Calculated properties

Within r²SCAN+SOC, the (110) facet of L21 TiRu2Ge (8.5 Å film) is found to have a surface energy of 2.4 J/m2.

The (11-20) surface of YGaSe2 [R-3m] (6.0 Å film) was studied in WC (remark: doubtful: it includes the strain energy of another functional's geometry), where its surface energy equals 0.9 J/m2.

The (10-10) surface of ZrPdSi [P-62m] (11.4 Å film) was studied in r²SCAN+SOC (remark: doubtful: it includes the strain energy of another functional's geometry), where its surface energy equals 2.3 J/m2.

The (110) facet of NaLiZnSe2 (sodium lithium zinc selenide) [#12] (3.8 Å film) was studied in r2SCAN, where its surface energy equals 0.4 J/m2.

Within HSE12s, the (10-11) facet of AuAg4 intermetallic [#166] (7.4 Å film) (remark: doubtful: it includes the strain energy of another functional's geometry) is found to have a surface energy of 0.9 J/m2.

Within SevenNet-l3i5 (machine-learned potential), the (110) surface of Mg2NF [I41/amd] (7.4 Å film) is found to have a surface energy of 1.9 J/m2.

The (100) surface of Zr3FeCu [C2/m] (11.8 Å film) was studied in HSE06 (remark: doubtful: it includes the strain energy of another functional's geometry), where its surface energy equals 1.8 J/m2.

Within r²SCAN+rVV10, the (0001) facet of Cu2Sn3 intermetallic [#194] (18.8 Å film) (remark: doubtful: it includes the strain energy of another functional's geometry) is found to have a surface energy of 0.8 J/m2.